DFT results

| Compound | Functional | Remark | Result |
|---|---|---|---|
| LaOCl (001) [P4/nmm]/Co (10-10) [P6_3/mmc] | r2SCAN+rVV10 | this method missed its lab check | cross-plane DC dielectric constant of the film 10.5 |
| ZnO (10-10) with a Sc3RuC4 overlayer | r2SCAN meta-GGA | - | interface energy E_int -0.77 J/m2 |
| AlAs (001) with a PdIn overlayer | r2SCAN meta-GGA | - | interface energy E_int 0.88 J/m2 |
| HfSi2 (021) [Cmcm]/PrPt2 (110) [Fd-3m] | r2SCAN+rVV10 | - | interfacial work of separation 3.35 J/m2; shortest distance across the interface 2.32 Å; contact potential difference Φ(HfSi2) − Φ(PrPt2) 1.34 eV |
| Ir (111)–NaCl (001) interface | r2SCAN+rVV10 | this method failed a lab check: a work of adhesion's change between two substrates | interfacial work of separation 0.48 J/m2; adhesion work (no more than twice the surface energy of the metal) 0.48 J/m2; Young's contact angle 147 ° |
| Cu (111) [Fm-3m]/MoS2 (0001) [R3m] | r2SCAN+rVV10 | - | shortest distance across the interface 2.38 Å; interface dipole 0.40 eV |
| InSe (0001) [P6_3/mmc]/Ar (111) [Fm-3m] | r2SCAN+rVV10 | - | interfacial work of separation 0.11 J/m2; shortest distance across the interface 3.84 Å; interface dipole 0.06 eV |
| Immm K2PtS2(011) on F-43m InP(110) | r2SCAN+rVV10 with HSE06 band edges | - | valence band offset ΔEv (positive if lower in InP) 0.67 eV; conduction band offset ΔEc (positive if lower in InP) 1.69 eV |
| 6H-SiC (000-1) with a PtBi overlayer | r2SCAN meta-GGA | - | interface energy E_int 0.78 J/m2 |
| F-43m AlAs(110) on F-43m CuBr(110) | r2SCAN+rVV10 with HSE06 band edges | not checked against measurements | valence band offset ΔEv (positive if lower in CuBr) 0.43 eV; conduction band offset ΔEc (positive if lower in CuBr) 0.23 eV |
| InGaSb2 (112) [P-4m2] [zincblende (110)]/AgGaTe2 (110) [I-42d], coincidence cell 2 | r2SCAN+rVV10 with HSE06 band edges | not checked against measurements | valence band offset ΔEv (positive if lower in AgGaTe2) 0.58 eV; conduction band offset ΔEc (positive if lower in AgGaTe2) -0.36 eV |
| Cmc21 WP2(010) on I4/mcm CsN3(101) | r2SCAN+rVV10 with HSE06 band edges | this method failed a lab check: a barrier's change between two metals on one substrate | electron Schottky barrier 2.95 eV; hole Schottky barrier 2.46 eV |
| a-Mg0.6Hf0.4O1.4/4H-SiC | dielectric-dependent PBE0 | a learned potential made the glass | calculated band gap of the dielectric 6.213 eV |
| Pmmn Cu3Al(001) on Cmcm ScGe(001) | r2SCAN+rVV10 | - | interfacial work of separation 2.23 J/m2; shortest distance across the interface 2.48 Å; contact potential difference Φ(Cu3Al) − Φ(ScGe) 1.01 eV |
| NiSi2 (111) [Fm-3m]/Sb2Te3 (0001) [R-3m] | r2SCAN+rVV10 | this method failed a lab check: work of separation | interfacial work of separation 0.51 J/m2 |
| Al (111) [Fm-3m]/InS (101) [Pnnm] | r2SCAN+rVV10 | this method failed a lab check: work of separation | interfacial work of separation 0.82 J/m2 |